the gas-phase reaction PbEt → Pb + Et was studied in PBE0-D3(BJ), where its R(Pb-C_LG) in the reactant, LG = leaving group equals 2.290 angstrom, its total Wiberg-Mayer bond order to the leaving ligand equals 0.94, its k_rel (relaxed force constant) of the bond undergoing dissociation equals 148 N/m, its q_Bader(leaving ligand) in the reactant equals -0.38 e and its unrelaxed electronic dissociation energy equals 215 kJ mol⁻¹.